Relaxed structures from a DFT study of interstitial O near the interface of monoclinic ZrO2(001) on amorphous SiO2

They can include metastable forms and reference structures, such as a clean host or a free molecule. Learned potentials proposed many of the starting structures, and made any amorphous part.

A periodic cell (O179Si39Zr50), relaxed in HSE06:
268
Lattice="11.5549 0 0 0.1303 11.6515 0 0 0 26.6745" pbc="T T T"
O 10.616 1.85 0.142
O 0.556 4.129 0.083
O 2.904 8.722 0.115
O 8.031 8.919 0.105
O 3.501 11.434 0.107
O 1.197 6.819 0.233
O 6.244 4.195 0.351
O 2.813 2.313 0.536
O 9.74 5.357 0.547
O 0.607 9.395 0.524
O 7.527 0.29 0.644
Zr 5.772 11.502 0.671
O 5.478 7.115 0.77
Zr 3.565 6.84 0.999
Zr 10.095 9.091 0.99
Zr 0.817 2.26 1.269
Zr 7.848 4.52 1.274
Zr 9.207 0.804 1.435
Zr 4.791 3.225 1.426
Zr 0.153 5.643 1.608
Zr 2.445 10.193 1.577
Zr 6.874 8.066 1.669
O 1.226 0.334 1.816
O 3.693 4.945 1.803
O 8.4 2.715 1.853
O 5.931 9.834 1.906
O 10.749 7.427 2.035
O 5.511 1.476 2.392
O 10.206 10.798 2.425
O 7.798 6.229 2.469
O 0.921 3.825 2.576
O 3.313 8.456 2.596
O 8.706 8.74 2.727
O 10.931 1.766 2.781
O 1.739 6.325 2.838
O 3.901 11.053 2.826
O 6.372 4.038 2.866
O 10.419 5.172 3.248
O 8.2 0.57 3.316
O 3.561 2.877 3.255
O 1.263 9.831 3.291
O 5.917 7.65 3.476
Zr 0.235 0.017 3.696
Zr 7.217 2.321 3.742
Zr 2.658 4.659 3.741
Zr 9.596 7.043 3.723
Zr 4.892 9.439 3.779
Zr 4.015 1.075 4.056
Zr 8.749 10.4 4.114
Zr 10.952 3.401 4.191
Zr 6.367 5.755 4.171
Zr 1.798 8.017 4.153
O 1.967 0.796 4.455
O 4.371 5.413 4.519
O 6.733 10.09 4.51
O 8.943 3.066 4.554
O 11.337 7.615 4.6
O 5.905 1.342 5.068
O 1.307 3.686 5.141
O 8.279 5.995 5.125
O 10.626 10.664 5.065
O 3.666 8.339 5.18
O 11.267 1.489 5.38
O 6.684 3.814 5.441
O 9.058 8.454 5.378
O 4.453 10.81 5.395
O 2.112 6.131 5.457
O 3.628 2.094 5.935
O 1.379 9.065 5.942
O 10.578 4.445 5.992
O 6 6.706 5.993
O 8.357 11.395 5.963
Zr 1.617 1.76 6.336
Zr 8.557 4.09 6.403
Zr 3.973 6.414 6.417
Zr 10.959 8.693 6.385
Zr 6.355 11.03 6.353
Zr 9.991 0.432 6.734
Zr 7.79 7.401 6.739
Zr 5.363 2.779 6.753
Zr 0.779 5.118 6.832
Zr 3.133 9.743 6.778
O 2.179 11.554 7.084
O 9.06 2.266 7.176
O 4.439 4.596 7.206
O 6.796 9.161 7.163
O 11.414 6.919 7.279
O 6.248 1.065 7.692
O 10.968 10.384 7.663
O 1.657 3.406 7.757
O 8.608 5.748 7.809
O 3.998 8.058 7.793
O 0.123 1.307 7.993
O 9.449 8.281 8.042
O 4.857 10.595 7.983
O 7.113 3.641 8.055
O 2.487 5.96 8.087
O 6.351 6.843 8.364
O 2.007 9.389 8.541
O 8.927 0.112 8.556
O 4.312 2.462 8.581
O 11.217 4.752 8.666
Zr 1.1 11.216 8.925
Zr 7.992 1.882 8.955
Zr 3.352 4.253 9.035
Zr 5.715 8.893 9.008
Zr 10.278 6.584 9.119
Zr 4.738 0.614 9.322
Zr 0.154 2.933 9.419
Zr 9.444 9.931 9.376
O 7.161 7.301 9.479
Zr 2.504 7.628 9.486
Zr 7.152 5.17 9.558
O 2.73 0.259 9.702
O 7.425 9.816 9.697
O 9.716 2.452 9.938
O 0.523 7.165 9.95
O 5.15 4.899 9.983
O 11.325 10.232 10.229
O 6.622 0.879 10.303
O 2.024 3.207 10.35
O 4.448 7.798 10.427
O 9.03 5.399 10.492
O 0.473 0.991 10.604
O 7.411 3.311 10.597
O 5.168 10.302 10.561
O 2.86 5.63 10.689
O 9.768 7.974 10.76
O 4.344 1.628 11.115
O 2.118 8.905 11.143
O 9.039 11.031 11.201
O 11.339 3.892 11.316
Zr 2.331 1.202 11.578
Zr 7.114 10.553 11.642
Zr 9.3 3.643 11.675
Zr 4.744 5.947 11.743
Zr 0.1 8.305 11.746
O 6.733 6.045 11.778
Zr 6.158 2.219 11.853
Zr 3.866 9.527 11.94
Zr 10.834 11.615 11.885
Zr 1.566 4.619 12.08
O 7.533 8.787 12.317
O 3.04 11.216 12.371
Zr 8.447 7.066 12.463
O 5.007 3.846 12.585
O 1.459 6.933 12.613
O 11.087 9.9 12.734
O 7.231 0.68 12.937
O 9.683 1.631 12.893
O 2.547 2.892 12.911
O 7.663 3.076 13.103
O 3.998 7.767 13.056
O 5.493 10.59 13.135
O 0.685 0.617 13.215
O 9.428 4.944 13.191
O 10.551 7.092 13.215
O 3.285 5.446 13.341
Si 4 3.073 13.615
Si 2.705 6.939 13.635
O 4.771 1.571 13.663
Si 8.28 1.703 13.71
O 0.477 4.827 13.692
Si 10.675 5.618 13.992
Si 5.044 0.027 14.286
O 1.585 9.882 14.319
O 8.17 7.047 14.448
Si 0.824 11.347 14.529
O 3.901 3.521 15.118
O 2.28 7.463 15.11
O 3.932 11.111 15.108
O 10.873 11.083 15.118
O 8.191 1.676 15.334
O 6.132 0.236 15.449
O 10.524 5.432 15.596
Si 1.614 8.861 15.592
O 9.059 9.191 15.691
O 1.514 0.362 15.777
Si 8.335 7.736 15.881
O 11.632 8.732 16.055
Si 10.456 9.862 16.109
Si 6.883 1.375 16.296
Si 2.919 11.18 16.345
O 5.983 2.723 16.516
O 6.881 7.913 16.536
Si 4.591 3.574 16.563
O 2.486 9.65 16.719
O 4.748 5.146 16.883
Si 10.38 5.888 17.136
O 9.154 6.935 17.055
O 3.425 0.289 17.605
O 3.5 2.941 17.561
O 0.196 6.594 17.623
O 10.359 10.449 17.594
O 4.649 7.725 17.715
O 7.208 0.75 17.75
Si 6.146 8.358 17.885
Si 4.231 6.181 18.023
O 6.359 9.948 17.993
O 10.139 4.719 18.276
O 2.653 6.078 18.267
Si 3.077 1.651 18.416
O 1.507 1.644 18.755
Si 7.078 11.162 18.789
Si 1.207 6.444 18.866
Si 10.141 10.716 19.157
O 5.021 5.702 19.346
O 6.699 7.735 19.288
O 8.535 10.797 19.421
O 10.784 0.423 19.55
O 3.998 1.702 19.723
O 1.288 7.818 19.692
Si 10.813 4.42 19.754
O 0.633 5.277 19.827
Si 0.391 1.477 19.92
O 11.183 2.884 20.043
O 10.83 9.523 20.018
O 6.016 11.496 19.96
Si 6.187 6.467 20.145
O 7.424 5.479 20.392
O 1.828 10.22 20.52
Si 0.719 9.027 20.57
Si 4.844 0.793 20.743
O 9.839 4.845 20.978
O 1.192 0.999 21.27
O 5.821 1.764 21.572
Si 8.377 5.018 21.61
O 5.518 6.866 21.575
Si 2.221 11.333 21.645
O 3.826 11.645 21.603
O 5.273 4.255 22.095
O 0.56 8.585 22.125
O 7.781 3.604 22.202
Si 6.273 3.03 22.441
Si 5.095 5.758 22.677
O 8.361 6.2 22.744
O 1.755 10.697 23.085
O 3.603 5.88 23.222
Si 0.78 9.43 23.485
O 6.087 2.495 23.967
O 6.077 5.92 23.951
Si 7.491 6.663 24.049
O 10.909 9.926 24.039
O 7.245 8.238 24.299
O 10.243 0.714 24.43
O 1.741 4.701 24.444
O 11.353 3.007 24.513
O 8.403 10.495 24.553
O 3.565 1.461 24.675
Si 3.25 5.2 24.657
O 1.363 8.496 24.669
O 10.829 5.536 24.842
Si 9.924 10.869 24.88
Si 4.843 2.457 24.978
O 4.188 3.923 25.02
Si 0.358 4.388 25.149
Si 11.213 1.628 25.298
Si 7.394 9.489 25.339
O 8.258 6.086 25.358
O 1.16 1.084 25.747
O 3.463 6.232 25.826
Si 9.794 6.26 25.848
O 6.064 10.286 25.765
Si 2.794 1.111 26.062
O 10.24 7.77 26.09
Si 1.405 8.301 26.27
O 5.273 1.864 26.441
O 10.063 10.853 26.498

A periodic cell (O179Si39Zr50), relaxed in HSE06:
268
Lattice="11.5549 0 0 0.1303 11.6515 0 0 0 26.6745" pbc="T T T"
O 10.612 1.85 0.135
O 0.546 4.122 0.089
O 2.895 8.707 0.139
O 8.02 8.903 0.132
O 3.492 11.419 0.097
O 1.183 6.808 0.229
O 6.228 4.186 0.345
O 2.803 2.297 0.537
O 0.598 9.386 0.527
O 7.512 0.285 0.629
O 9.739 5.355 0.563
Zr 5.757 11.49 0.678
O 5.465 7.067 0.879
Zr 3.537 6.824 1.032
Zr 10.091 9.081 1.001
Zr 0.808 2.255 1.268
Zr 7.83 4.527 1.27
Zr 9.196 0.8 1.412
Zr 4.781 3.218 1.418
Zr 0.142 5.641 1.617
Zr 2.441 10.189 1.585
Zr 6.878 8.054 1.712
O 1.218 0.324 1.812
O 8.393 2.722 1.836
O 3.658 4.916 1.791
O 5.916 9.81 1.908
O 10.741 7.423 2.046
O 5.507 1.475 2.388
O 10.204 10.798 2.424
O 7.808 6.219 2.495
O 0.916 3.822 2.579
O 3.326 8.455 2.626
O 10.928 1.762 2.777
O 1.749 6.335 2.826
O 8.709 8.739 2.751
O 3.906 11.056 2.8
O 6.367 4.04 2.862
O 8.198 0.578 3.269
O 3.561 2.88 3.263
O 10.429 5.177 3.269
O 1.265 9.826 3.299
O 5.981 7.674 3.578
Zr 0.225 0.01 3.694
Zr 7.22 2.319 3.72
Zr 2.652 4.657 3.737
Zr 9.588 7.043 3.751
Zr 4.897 9.44 3.791
Zr 3.991 1.068 4.04
Zr 8.76 10.425 4.105
Zr 10.955 3.392 4.191
Zr 6.372 5.731 4.205
Zr 1.802 8.014 4.171
O 1.954 0.797 4.442
O 8.944 3.056 4.542
O 4.364 5.442 4.494
O 6.738 10.185 4.459
O 11.333 7.624 4.609
O 5.891 1.329 5.06
O 1.313 3.671 5.141
O 10.626 10.653 5.072
O 8.293 5.994 5.154
O 3.686 8.325 5.212
O 11.26 1.477 5.383
O 6.685 3.775 5.416
O 2.106 6.119 5.447
O 9.043 8.455 5.431
O 4.412 10.832 5.363
O 3.622 2.063 5.938
O 8.356 11.529 5.877
O 10.581 4.423 5.992
O 1.388 9.052 5.955
O 6.027 6.48 6.122
Zr 1.612 1.74 6.337
Zr 6.328 11.152 6.261
Zr 8.555 4.074 6.389
Zr 3.967 6.397 6.426
Zr 10.961 8.677 6.406
Zr 9.977 0.421 6.739
O 6.213 8.871 6.731
Zr 5.346 2.79 6.75
Zr 0.786 5.094 6.823
Zr 7.783 7.377 6.803
Zr 3.15 9.731 6.793
O 2.173 11.534 7.083
O 9.074 2.271 7.204
O 4.376 4.556 7.178
O 11.437 6.9 7.278
O 7.26 9.585 7.424
O 6.237 1.093 7.684
O 10.949 10.372 7.668
O 1.653 3.377 7.758
O 8.622 5.708 7.788
O 3.974 8.001 7.84
O 0.115 1.285 8.002
O 7.09 3.656 8.033
O 4.862 10.601 7.971
O 2.467 5.938 8.086
O 9.488 8.221 8.112
O 8.848 0.061 8.542
O 2.009 9.383 8.544
O 4.308 2.462 8.587
O 11.23 4.731 8.654
O 6.744 7.135 8.699
Zr 1.098 11.203 8.928
Zr 7.979 1.893 8.952
Zr 3.344 4.243 9.03
Zr 5.727 8.893 8.993
Zr 10.335 6.559 9.136
Zr 4.737 0.61 9.322
Zr 0.154 2.918 9.418
Zr 9.427 9.914 9.41
Zr 7.163 5.266 9.456
Zr 2.515 7.62 9.487
O 2.729 0.255 9.706
O 9.715 2.425 9.945
O 5.153 4.963 9.896
O 7.471 9.505 9.927
O 0.541 7.156 9.975
O 11.307 10.226 10.227
O 6.629 0.861 10.289
O 2.019 3.215 10.353
O 9.016 5.399 10.411
O 4.466 7.833 10.422
O 0.48 0.989 10.611
O 7.396 3.326 10.568
O 5.2 10.32 10.563
O 2.877 5.646 10.681
O 9.79 7.938 10.832
O 4.349 1.638 11.107
O 2.124 8.914 11.142
O 9.031 11.059 11.19
O 11.332 3.917 11.294
Zr 2.339 1.217 11.582
Zr 9.281 3.664 11.634
O 6.763 6.22 11.584
Zr 4.764 5.977 11.676
Zr 7.133 10.523 11.71
Zr 6.175 2.22 11.824
Zr 0.112 8.311 11.776
Zr 3.869 9.551 11.925
Zr 10.83 11.636 11.886
Zr 1.565 4.636 12.076
O 3.038 11.233 12.373
O 5.041 3.886 12.529
Zr 8.478 7.118 12.506
O 1.477 6.928 12.614
O 7.65 8.871 12.567
O 11.092 9.919 12.732
O 7.243 0.7 12.938
O 9.693 1.653 12.888
O 2.572 2.923 12.901
O 4.017 7.784 13.031
O 7.675 3.1 13.078
O 9.439 4.989 13.134
O 5.482 10.619 13.145
O 0.678 0.621 13.23
O 3.317 5.454 13.315
O 10.576 7.125 13.29
O 4.8 1.623 13.643
Si 4.034 3.135 13.584
Si 2.739 6.943 13.622
Si 8.289 1.73 13.701
O 0.474 4.827 13.685
Si 10.673 5.619 13.999
Si 5.044 0.079 14.28
O 1.59 9.878 14.313
O 8.163 6.964 14.486
Si 0.808 11.334 14.534
O 3.959 3.578 15.091
O 2.318 7.465 15.099
O 10.86 11.047 15.12
O 3.91 11.208 15.094
O 8.196 1.71 15.325
O 6.134 0.265 15.443
O 10.502 5.376 15.596
Si 1.647 8.859 15.587
O 9.09 9.121 15.692
O 1.474 0.342 15.803
Si 8.34 7.685 15.904
O 0.121 8.723 16.08
Si 10.468 9.822 16.116
Si 6.895 1.397 16.292
Si 2.914 11.2 16.345
O 5.999 2.744 16.526
Si 4.607 3.595 16.556
O 6.892 7.895 16.564
O 2.539 9.65 16.696
O 4.759 5.16 16.907
Si 10.377 5.835 17.139
O 9.153 6.883 17.08
O 3.497 2.942 17.521
O 3.408 0.296 17.618
O 0.201 6.539 17.607
O 10.348 10.41 17.599
O 7.226 0.759 17.738
O 4.653 7.737 17.733
Si 6.152 8.365 17.901
Si 4.236 6.194 18.045
O 6.372 9.957 17.984
O 10.14 4.675 18.288
O 2.658 6.083 18.285
Si 3.075 1.673 18.408
O 1.506 1.685 18.758
Si 7.084 11.176 18.779
Si 1.198 6.425 18.865
Si 10.14 10.712 19.156
O 6.695 7.759 19.315
O 5.022 5.72 19.37
O 8.536 10.813 19.424
O 10.798 0.42 19.516
O 4 1.731 19.713
O 1.247 7.806 19.681
Si 10.81 4.403 19.771
O 0.632 5.259 19.832
Si 0.392 1.474 19.918
O 6.013 11.517 19.938
O 10.818 9.532 20.041
O 11.171 2.869 20.081
Si 6.188 6.487 20.17
O 7.427 5.5 20.411
O 1.829 10.196 20.516
Si 0.707 9.016 20.575
Si 4.839 0.806 20.727
O 9.836 4.845 20.99
O 1.19 0.979 21.26
O 5.813 1.768 21.571
Si 8.375 5.021 21.625
O 5.519 6.876 21.602
Si 2.224 11.316 21.634
O 3.825 11.643 21.577
O 5.262 4.259 22.096
O 0.558 8.574 22.131
O 7.771 3.605 22.205
Si 6.262 3.034 22.442
Si 5.09 5.758 22.691
O 8.364 6.19 22.772
O 1.764 10.686 23.078
O 3.601 5.885 23.241
Si 0.785 9.425 23.488
O 6.072 2.498 23.967
O 6.075 5.898 23.966
O 10.917 9.927 24.045
Si 7.485 6.645 24.072
O 7.236 8.217 24.326
O 10.229 0.709 24.433
O 11.363 3.002 24.509
O 1.734 4.724 24.464
O 8.402 10.469 24.566
O 3.553 1.457 24.671
Si 3.248 5.208 24.678
O 1.369 8.496 24.676
O 10.811 5.523 24.85
Si 9.921 10.86 24.885
Si 4.83 2.452 24.979
O 4.171 3.917 25.034
Si 0.351 4.386 25.156
Si 11.21 1.623 25.292
O 8.244 6.067 25.387
Si 7.388 9.473 25.36
O 1.151 1.069 25.742
O 3.479 6.237 25.847
O 6.057 10.269 25.777
Si 9.786 6.251 25.861
Si 2.784 1.099 26.058
O 10.227 7.765 26.093
Si 1.4 8.293 26.276
O 5.259 1.851 26.439
O 10.056 10.848 26.504

A periodic cell (O179Si39Zr50, charge -1, net moment 1 μB), relaxed in HSE06:
268
Lattice="11.5549 0 0 0.1303 11.6515 0 0 0 26.6745" pbc="T T T"
O 10.63 1.842 0.135
O 0.554 4.121 0.091
O 2.906 8.704 0.139
O 8.03 8.905 0.13
O 3.511 11.419 0.103
O 1.188 6.809 0.225
O 6.242 4.188 0.342
O 2.813 2.298 0.53
O 0.609 9.389 0.526
O 7.528 0.281 0.633
O 9.75 5.356 0.559
Zr 5.771 11.494 0.702
O 5.464 7.078 0.875
Zr 10.101 9.086 1.006
Zr 3.54 6.824 1.054
Zr 0.822 2.252 1.274
Zr 7.844 4.523 1.271
Zr 9.208 0.804 1.422
Zr 4.8 3.216 1.43
Zr 0.155 5.641 1.622
Zr 2.464 10.185 1.597
Zr 6.883 8.054 1.715
O 1.24 0.327 1.809
O 8.409 2.72 1.827
O 3.677 4.91 1.792
O 5.937 9.817 1.916
O 10.751 7.423 2.035
O 5.526 1.464 2.385
O 10.212 10.796 2.408
O 7.812 6.217 2.484
O 0.931 3.82 2.579
O 3.341 8.454 2.627
O 8.721 8.737 2.747
O 10.942 1.76 2.775
O 1.771 6.33 2.816
O 3.925 11.052 2.817
O 6.375 4.032 2.856
O 8.219 0.584 3.284
O 3.586 2.873 3.27
O 10.443 5.18 3.261
O 1.277 9.827 3.289
O 5.991 7.673 3.57
Zr 0.246 0.013 3.698
Zr 7.223 2.315 3.739
Zr 2.67 4.65 3.746
Zr 9.604 7.049 3.751
Zr 4.926 9.45 3.822
Zr 4.025 1.058 4.072
Zr 8.766 10.422 4.111
Zr 10.969 3.395 4.195
Zr 6.378 5.73 4.197
Zr 1.819 8.016 4.176
O 1.972 0.792 4.449
O 8.956 3.064 4.531
O 4.375 5.445 4.491
O 6.757 10.178 4.475
O 11.345 7.624 4.596
O 10.643 10.668 5.04
O 5.91 1.35 5.064
O 1.326 3.685 5.138
O 8.301 5.996 5.134
O 3.697 8.328 5.21
O 11.278 1.497 5.378
O 6.693 3.798 5.412
O 2.118 6.132 5.444
O 9.06 8.463 5.426
O 4.449 10.821 5.391
O 3.628 2.072 5.941
O 1.395 9.056 5.937
O 8.39 11.483 5.912
O 10.594 4.436 5.984
O 6.033 6.521 6.098
Zr 1.625 1.746 6.347
Zr 8.565 4.084 6.385
Zr 3.98 6.42 6.435
Zr 10.972 8.7 6.401
Zr 6.409 11.058 6.38
Zr 10.005 0.452 6.74
Zr 5.358 2.785 6.748
Zr 0.791 5.119 6.826
Zr 7.79 7.358 6.785
O 6.426 8.945 6.838
Zr 3.168 9.747 6.801
O 2.155 11.538 7.079
O 9.063 2.291 7.181
O 4.394 4.573 7.18
O 11.422 6.922 7.279
O 10.964 10.392 7.605
O 6.237 1.116 7.689
O 1.661 3.403 7.752
O 8.647 5.697 7.783
O 4.013 8.021 7.833
O 0.133 1.313 7.994
O 7.086 3.676 8.025
O 4.775 10.614 7.99
O 2.478 5.962 8.076
O 9.43 8.235 8.112
O 7.38 10.227 8.071
O 1.99 9.376 8.526
O 9.018 0.199 8.621
O 4.298 2.466 8.584
O 11.246 4.756 8.657
O 6.739 7.103 8.679
Zr 1.053 11.184 8.921
Zr 7.973 1.922 8.958
Zr 3.35 4.251 9.022
Zr 5.826 8.939 8.966
Zr 10.326 6.577 9.145
Zr 4.732 0.607 9.323
Zr 0.155 2.937 9.415
Zr 7.167 5.268 9.441
Zr 9.219 9.945 9.373
Zr 2.53 7.638 9.476
O 2.708 0.236 9.719
O 9.718 2.487 9.943
O 5.157 4.976 9.904
O 0.543 7.175 9.959
O 7.473 9.189 10.23
O 11.197 10.23 10.161
O 6.627 0.891 10.269
O 2.019 3.212 10.349
O 9.009 5.378 10.389
O 4.444 7.842 10.434
O 0.458 0.985 10.592
O 7.386 3.337 10.572
O 5.243 10.343 10.576
O 2.867 5.643 10.668
O 9.8 7.851 10.889
O 4.336 1.633 11.11
O 2.098 8.957 11.12
O 8.948 11.055 11.179
O 11.341 3.932 11.303
Zr 2.318 1.212 11.568
Zr 9.274 3.684 11.63
O 6.762 6.269 11.634
Zr 4.766 6.014 11.657
Zr 6.166 2.211 11.812
Zr 0.094 8.306 11.761
Zr 7.127 10.435 11.829
Zr 10.783 11.622 11.821
Zr 3.847 9.571 11.889
Zr 1.568 4.642 12.068
O 3.041 11.253 12.396
O 5.037 3.883 12.519
O 1.477 6.94 12.586
Zr 8.479 7.143 12.561
O 11.076 9.932 12.696
O 7.769 8.927 12.843
O 9.672 1.635 12.869
O 2.564 2.927 12.901
O 7.215 0.693 12.955
O 3.993 7.839 13.039
O 7.675 3.101 13.074
O 9.459 5.016 13.128
O 0.632 0.603 13.198
O 5.454 10.592 13.189
O 3.331 5.485 13.299
O 10.589 7.158 13.36
O 4.794 1.624 13.646
Si 4.032 3.135 13.568
Si 2.731 6.965 13.604
Si 8.276 1.724 13.689
O 0.493 4.852 13.696
Si 10.686 5.634 14.014
Si 5.014 0.084 14.287
O 1.552 9.859 14.295
O 8.17 6.885 14.549
Si 0.752 11.309 14.493
O 3.963 3.592 15.077
O 2.293 7.455 15.09
O 10.809 11.008 15.095
O 3.865 11.253 15.1
O 8.181 1.703 15.318
O 6.101 0.262 15.46
O 10.507 5.352 15.612
Si 1.622 8.849 15.573
O 1.4 0.319 15.782
O 9.066 9.082 15.755
Si 8.332 7.636 15.944
O 0.104 8.709 16.092
Si 10.448 9.802 16.12
Si 6.883 1.395 16.284
Si 2.852 11.207 16.33
O 5.99 2.744 16.532
Si 4.599 3.596 16.544
O 6.881 7.853 16.601
O 2.515 9.647 16.676
O 4.753 5.157 16.918
O 9.145 6.84 17.128
Si 10.378 5.804 17.152
O 3.483 2.938 17.502
O 3.33 0.292 17.62
O 0.197 6.519 17.623
O 10.359 10.425 17.596
O 7.226 0.759 17.732
O 4.636 7.738 17.754
Si 6.139 8.363 17.916
O 6.37 9.955 17.981
Si 4.231 6.189 18.054
O 10.154 4.64 18.303
O 2.655 6.067 18.302
Si 3.05 1.681 18.399
O 1.487 1.73 18.775
Si 7.086 11.175 18.769
Si 1.196 6.413 18.877
Si 10.143 10.714 19.152
O 6.674 7.777 19.343
O 5.02 5.72 19.38
O 8.538 10.811 19.417
O 10.797 0.422 19.526
O 3.994 1.726 19.693
O 1.245 7.798 19.686
Si 10.81 4.396 19.794
Si 0.385 1.48 19.936
O 0.634 5.249 19.853
O 6.018 11.521 19.931
O 10.821 9.533 20.038
O 11.156 2.865 20.136
Si 6.178 6.494 20.184
O 7.422 5.511 20.416
O 1.834 10.192 20.512
Si 0.709 9.014 20.574
Si 4.839 0.812 20.712
O 9.832 4.861 20.999
O 1.195 0.971 21.265
O 5.805 1.782 21.554
Si 8.369 5.031 21.631
O 5.511 6.88 21.617
Si 2.231 11.309 21.631
O 3.83 11.643 21.566
O 5.259 4.266 22.104
O 0.565 8.571 22.13
O 7.767 3.611 22.203
Si 6.258 3.038 22.441
Si 5.088 5.762 22.708
O 8.359 6.2 22.774
O 1.779 10.677 23.075
O 3.6 5.893 23.255
Si 0.792 9.421 23.489
O 6.076 2.489 23.96
O 6.079 5.9 23.976
O 10.922 9.928 24.029
Si 7.487 6.653 24.082
O 7.234 8.225 24.33
O 10.241 0.708 24.428
O 11.373 2.996 24.512
O 1.739 4.717 24.465
O 8.41 10.468 24.559
O 3.566 1.45 24.673
Si 3.25 5.205 24.691
O 1.377 8.496 24.677
O 10.816 5.518 24.846
Si 9.929 10.858 24.88
Si 4.839 2.449 24.984
O 4.181 3.914 25.019
Si 0.356 4.382 25.16
Si 11.225 1.615 25.294
O 8.255 6.072 25.386
Si 7.394 9.481 25.367
O 1.167 1.055 25.73
O 6.066 10.28 25.781
O 3.482 6.227 25.862
Si 9.798 6.256 25.862
Si 2.797 1.093 26.062
O 10.237 7.77 26.082
Si 1.409 8.295 26.281
O 5.274 1.856 26.441
O 10.07 10.843 26.494
